When aqueous [La(H3SiO4)(OH)(H2O)6]⁺ (square antiprismatic, singlet, ligand bound by 1 O, protonated at O ×3; ligand, in any protonation state: silicate) is calculated with ωB97M-V/SMD//B3LYP-D4 with no outer waters, the IAO charge on La is 1.68 e, the IAO charge on the H3SiO4 ligand is -0.77 e, the mean q_IAO per H₂O ligand is 0.11 e, the OH ligand charge (IAO) is -0.55 e and the highest IAO charge on any H atom is 0.426 e.